Calculated properties

wurtzite CdSe (space group P63mc), Si on Se's site / DD-RSH-CAM / distance from the Si atom to its nearest neighbour, Se (charge +4) 2.46 Å / displacement of the Si atom from the lattice site (charge +4) 3.23 Å / distance from the Si atom to its nearest neighbour, Se (charge +2) 2.39 Å / displacement of the Si atom from the lattice site (charge +2) 1.94 Å / distance from the Si atom to its nearest neighbour, Cd (charge 0) 2.58 Å / displacement of the Si atom from the lattice site (charge 0) 0.06 Å